HSE06 ΔSCF on r²SCAN geometries run on amorphous oxide of In and Zn in the atomic ratio 2:1, In atom (neighbours O at 2.10, 2.19, 2.21 and 2.28 Å; H at 1.81 Å; nearest metal In at 3.02 Å; 1.81 Å from the defect) at an O vacancy holding two H (charge 0; as two H on metals; the missing O was bonded to 4 In; nearest metals In at 2.1 Å, In at 2.3 Å, In at 2.4 Å, In at 2.8 Å and Zn at 3.7 Å) (remark: not checked against measurements; a learned potential made the glass) finished: core-electron binding energy shift ΔCEBE of In 3d from the In mean in the defect-free film = 0.18 eV
HSE06 on r²SCAN geometries run on amorphous In-Ga-Zn oxide (In:Ga:Zn = 3:1:1), Ga atom (bonded to 5 O; 3.82 Å from the defect) at an O vacancy holding two H (charge 0; as two H on metals; the missing O was bonded to 1 In and 2 Ga; nearest metals Ga at 2.0 Å, Ga at 2.2 Å, In at 2.7 Å, In at 3.4 Å and In at 3.6 Å) (remark: such values missed their lab check; a learned potential made the glass; the sign means little, as η is near 1) finished: ⁷¹Ga quadrupole coupling constant (C_Q) = 18.1 MHz
HSE06-D3(BJ)//r²SCAN+rVV10 run on hydroxylated α-cristobalite SiO2(101) (single silanols, 4.9 OH/nm²), reaction O-SiHCl2* + NH3 → O-SiCl2(NH2)* + H2 (co-reactant's ligand exchange; following O-H* + SiHCl3 → O-SiHCl2* + HCl; the grafted Si is bonded to one O of the surface), 1.63 nm² cell (remark: not checked against measurements) finished: E(pre-reaction complex) − E(surface) − E(gas-phase reactant) = -0.72 eV, reaction energy with reactants and products at infinite separation = -0.68 eV, energy of reaction ΔEr at the most favourable site studied (reactants and products both separated) = -0.80 eV, net energy change for adsorption plus surface reaction, starting from separated reactants and excluding product desorption = -0.79 eV, desorption energy of the gas-phase product = 0.11 eV
r²SCAN run on amorphous oxide of In and Ga in the atomic ratio 1:2, In atom (bonded to 6 O at 2.03 to 2.30 Å), defect-free, quenched sample 4 (remark: such values missed their lab check, which had only other elements; a learned potential made the glass) finished: ¹¹⁵In nuclear quadrupole coupling constant (C_Q) = 217 MHz, EFG asymmetry parameter η = 0.68